compound	space group	case	theory	remark	result	measured
SnSiO4	C2221	-	MACE-MPA-0 (machine-learned potential)	-	average volume per atom 18 A^3/atom	-
Pt₄PdZn₅(110) surface	P4/mmm, tetragonal	4.0 Å film	HSE06	doubtful: it includes the strain energy of another functional's geometry	E_surf 1.6 J/m²	-
Hf₂NbGe₂	P4/mbm, tetragonal	-	HSE06	-	density of states within about 0.4 eV of the Fermi energy 0.356 states/eV per atom	-
Ir₄CoAl₅	P4/mmm, tetragonal	-	HSE06	doubtful: it includes the strain energy of another functional's geometry	formation energy from the elements -1.1 eV atom⁻¹	-
LN-type ZnSnO₃	-	Mg(Zn) defect, 1 in 8	DD-r2SCANH	-	computed largest energy gap near the Fermi level 4.233 eV; computed energy gap between occupied and unoccupied states 4.233 eV	undoped ZnSnO3 (R3c): band gap = 3.4 eV
GdCoC	P4₂/mmc, tetragonal	N(C) defect, 1 in 8	PBEsol+DMFT	-	maximum PM-phase persistent d-shell moment 0.677 μB; largest equal-time local magnetic moment of any d shell 1.563 μB	-
V(001) surface	Pm3̄n, cubic	4.1 Å film	r²SCAN	-	mean NN distance 2.445 Å; slab thickness between the outermost nuclei 2.486 Å; minimum atomic pair distance r_min 2.320 Å	-
Fe₂CoNi₄(112̄0) surface	R3m, rhombohedral	3.7 Å film	MEAM (force field)	-	E_surf 2.1 J/m²	-